Pd$_2$In$_3$ in P$\bar{3}$m1, No. 164 was studied in DFT (r2SCAN), where its volume equals 20.0 Å³ per atom.